Formula  Case  Functional  Remark  Nuclear quadrupole coupling constant C_Q of ¹⁷O [MHz]
InGaZnO4 quenched into the amorphous state at 270 K ps⁻¹  O atom (bonded to 1 In and 2 Ga at 1.83 to 2.30 Å), quenched sample no. 2, free of defects  LAK on r2SCAN geometries  such values missed their lab check; a learned potential made the glass  5.52